DFT results

According to hybrid DFT (HSE06), the La3In2Ga(10-10) surface (space group P-3m1, trigonal) (14.1 Å film) has a calculated band gap of 0.00 eV.